Computed values

* non-crystalline Si3N4 with areal densities of 4.3 fluorine atoms/nm² and 4.3 NH groups/nm², etch step (*N)SiF3 + HF(g) → *NH + SiF4(g) (HF breaking the last Si-N back bond; once the site has reacted with 2 HF), Si center with bond distances of 1.57, 1.58 and 1.58 Å to F and 1.67 Å to N before reaction, 1.67 Å bond cleaved, 1.16 nm² simulation cell: r2SCAN+rVV10 (remark: its edge-sharing tetrahedra may be unusually reactive; one patch of a glass that a learned potential made; one site of one small amorphous model; the surface is metastable, as it has a lower form) r(N–H) (newly formed bond, product) 1.01 angstrom
* bare ZrN(100), etch step *NH + HCl(g) → Cl (on 1 Zr) + *NH-H (HCl splitting its H-Cl bond; once the site has reacted with 1 HCl), 1.36 nm² cell: r2SCAN+rVV10 length of the N–H bond formed in the reaction, in the product geometry 1.02 angstrom